r²SCAN, of the electrons alone, at long wavelengths gives zinc blende AlP (space group F-43m) a refractive index of 2.707 and a birefringence of 0.000. Experiment gives it a refractive index of 3 (zincblende, 298 K).
r²SCAN, of the electrons alone, at long wavelengths gives O8SrTl4V2 (space group I4_1/a) a refractive index of 2.155 and a birefringence of 0.013.
r²SCAN, of the electrons alone, at long wavelengths gives InLuPbS4 (space group Pnma) a refractive index of 2.857 and a birefringence of 0.024.
r²SCAN, of the electrons alone, at long wavelengths gives Ca2NPSr (space group Cc) a refractive index of 2.581 and a birefringence of 0.045.
r²SCAN, of the electrons alone, at long wavelengths predicts that RbVMoO6 (space group Cc) has a refractive index of 2.146 and a birefringence of 0.246.
r²SCAN, of the electrons alone predicts that La2BiO4Br (space group P4mm) has a refractive index of 2.167 and a birefringence of 0.190.
r²SCAN, of the electrons alone predicts that AgBiS2 (space group R-3m) has a refractive index of 3.826 and a birefringence of 0.472.
r²SCAN, of the electrons alone, at long wavelengths gives DyNaO6Ti2 (space group Pmc2_1) a refractive index of 2.299 and a birefringence of 0.056.
r²SCAN, of the electrons alone, at long wavelengths predicts that As3Lu2O12Rb3 (space group C2/c) has a refractive index of 1.689 and a birefringence of 0.033.
r²SCAN, of the electrons alone, at long wavelengths predicts that TlScO2 (space group Pmmn) has a refractive index of 3.048 and a birefringence of 1.449.
r²SCAN, of the electrons alone, at long wavelengths predicts that N3NbO2Ti2 (space group C2/m) has a refractive index of 3.006 and a birefringence of 0.731.
r²SCAN, of the electrons alone, at long wavelengths predicts that F17Ge2Lu3 (space group P-1) has a refractive index of 1.477 and a birefringence of 0.007.